Co₂LaKO₆ (space group No. 15) was studied in r2SCAN meta-GGA, where its volume equals 15.9 Å^3/atom.
CuNaI₂ (space group No. 122) was studied in r2SCAN meta-GGA, where its net spin moment equals 0.00 μB/atom.
In₂CdRbP₃ (space group No. 156) was studied in r2SCAN meta-GGA, where its ΔH_f equals -0.38 eV atom⁻¹.
Ba2RhNbO6 (space group Fm-3m) was studied in HSE06 hybrid DFT, where its ΔH_f equals -2.53 eV atom⁻¹.